[MACE-MPA-0 (machine-learned potential)] ordered AlAs0.25P0.75 (P-43m, no. 215): v_L (polycrystal) = 7.524 km s⁻¹, isotropic aggregate V_S = 4.004 km s⁻¹, elastic-constant Debye temperature T_D = 480.6 K
[PET-OMAD-S+D3(BJ) (machine-learned potential)] ordered Al0.3In0.5Ga0.2As (Pm, no. 6): v_L (polycrystal) = 4.439 km s⁻¹, isotropic aggregate V_S = 2.354 km s⁻¹, elastic-constant Debye temperature T_D = 269.1 K